Calculated properties

| Crystal | Symmetry | Functional | Result |
|---|---|---|---|
| SrAu12 | I4/mmm | r²SCAN | NN Au–Au separation 2.77 Å; shortest Sr–Au bond length 3.29 Å |
| ZrNi2Pt intermetallic | I-4m2 | r²SCAN | shortest Ni–Pt bond length 2.68 Å; shortest Zr–Ni bond length 2.68 Å |
| IO6PbPd | C2 | r²SCAN | shortest I–O bond length 1.86 Å; shortest Pd–O bond length 2.01 Å; shortest Pb–O bond length 2.50 Å |
| Ba2HfVO6 | I4/mmm | r²SCAN+U | shortest V–O bond length 1.88 Å; shortest Hf–O bond length 2.08 Å; shortest Ba–O bond length 2.86 Å |
| SrMg2Pd2 | I4/mmm | r²SCAN | shortest Mg–Pd bond length 2.61 Å; shortest Sr–Pd bond length 3.38 Å |
| Al2AuFeIr2Ti2 | P-4m2 | r²SCAN | shortest Ti–Fe bond length 2.59 Å; shortest Ti–Ir bond length 2.59 Å; shortest Fe–Al bond length 2.62 Å; shortest Ir–Al bond length 2.62 Å; shortest Au–Al bond length 2.70 Å |
| yttrium gold telluride YAuTe2 | Imm2 | r²SCAN+rVV10 | shortest Au–Te bond length 2.84 Å; shortest Y–Te bond length 3.09 Å |
| sodium lithium thallium bromide NaLiTlBr3 | P21/m | r²SCAN+rVV10 | shortest Li–Br bond length 2.46 Å; shortest Na–Br bond length 2.88 Å; shortest Tl–Br bond length 3.20 Å |
| As3Ba6Se | P21/c | r²SCAN+rVV10 | shortest Ba–As bond length 3.15 Å; shortest Ba–Se bond length 3.17 Å |
| calcium cobalt nitride Ca7CoN6 | Pbcn | r²SCAN | shortest Co–N bond length 1.88 Å; shortest Ca–N bond length 2.32 Å |
| Cs3RuBr7 | P4/mbm | r²SCAN+rVV10 | shortest Ru–Br bond length 2.48 Å; shortest Cs–Br bond length 3.57 Å |
| Ba3Pt2 | R-3c | r²SCAN | shortest Ba–Pt bond length 3.16 Å |
| Li4Ba2GeSi | Pmm2 | r²SCAN | NN Li–Li separation 2.68 Å; shortest Li–Si bond length 2.68 Å; shortest Li–Ge bond length 2.70 Å; shortest Li–Ba bond length 3.40 Å |
| Cs2Np2O7 | C2/m | r²SCAN | shortest Np–O bond length 1.83 Å; shortest Cs–O bond length 2.94 Å |
| hafnium cobalt nickel silicide HfCoNiSi2 | I-4m2 | r²SCAN | shortest Co–Si bond length 2.24 Å; shortest Ni–Si bond length 2.24 Å; shortest Hf–Si bond length 2.88 Å |
| Ba5RhIn intermetallic | C2/c | r²SCAN | shortest Ba–Rh bond length 2.98 Å; shortest Ba–In bond length 3.59 Å |
| lithium uranium sulfide Li4US4 | C2/m | r²SCAN | shortest Li–S bond length 2.43 Å; shortest U–S bond length 2.66 Å |
| sodium lithium zinc fluoride NaLi2ZnF6 | C2/c | r²SCAN | shortest Li–F bond length 1.84 Å; shortest Zn–F bond length 1.85 Å; shortest Na–F bond length 2.24 Å |
| Cl12K4RhSb | P4/mmm | r²SCAN+rVV10 | shortest Rh–Cl bond length 2.35 Å; shortest Sb–Cl bond length 2.38 Å; shortest K–Cl bond length 3.22 Å |
| calcium zinc silicide CaZn11Si | C2/m | r²SCAN | NN Zn–Zn separation 2.53 Å; shortest Zn–Si bond length 2.56 Å; shortest Ca–Zn bond length 3.12 Å |
| neodymium manganese silicide NdMn2Si2 | I4/mmm | r²SCAN | NN Si–Si separation 2.46 Å; shortest Mn–Si bond length 2.48 Å; shortest Nd–Si bond length 3.16 Å |
| KThCl5 | C2/c | r²SCAN+rVV10 | shortest Th–Cl bond length 2.63 Å; shortest K–Cl bond length 3.12 Å |
| K5BrCl4 | R-3m | r²SCAN+rVV10 | shortest K–Cl bond length 3.13 Å; shortest K–Br bond length 3.23 Å |
| C14H14BrN | P-1 | r²SCAN+rVV10 | shortest C–H bond length 1.08 Å; shortest C–N bond length 1.28 Å; NN C–C separation 1.35 Å; shortest C–Br bond length 1.91 Å |
| Sr4Pd4O11 | P1 | r²SCAN | shortest Pd–O bond length 2.00 Å; shortest Sr–O bond length 2.42 Å |
| Ca3MgS4 | P4/mmm | r²SCAN | shortest Mg–S bond length 2.66 Å; shortest Ca–S bond length 2.72 Å |
| CsPO2N2H4 | P43212 | r²SCAN | shortest N–H bond length 1.02 Å; shortest P–O bond length 1.51 Å; shortest Cs–O bond length 3.12 Å |
| calcium iron ruthenium silicide CaFeRuSi2 | I-4m2 | r²SCAN | shortest Fe–Si bond length 2.38 Å; shortest Ru–Si bond length 2.38 Å; shortest Ca–Si bond length 3.07 Å |
| Po2PtRb2 | Immm | r²SCAN+rVV10 | shortest Pt–Po bond length 2.74 Å; shortest Rb–Po bond length 3.66 Å |
| lead cobalt plutonium oxide Pb2CoPuO6 | C2/m | r²SCAN+U | shortest Pu–O bond length 1.92 Å; shortest Co–O bond length 2.08 Å; shortest Pb–O bond length 2.48 Å |
| C3HO6Tb | Pnma | r²SCAN+rVV10 | shortest H–C bond length 1.09 Å; shortest C–O bond length 1.24 Å; shortest Tb–O bond length 2.39 Å |
| RbLuMo2O8 | P-3m1 | r²SCAN | shortest Mo–O bond length 1.72 Å; shortest Lu–O bond length 2.19 Å; shortest Rb–O bond length 3.03 Å |